We ran DFT (r2SCAN) on NiAl2O4 [Imma] (start: r²SCAN) and found that its r²SCAN bandgap before the G₀W₀ correction is 3.03 eV.
When a (010)-oriented monoclinic Mn2As3O6Cl surface [#13] is calculated with the study of adsorption in HSE06+D4 (starting from r2SCAN's structures), the E_ads of CO (HSE06+D4) is -0.11 eV.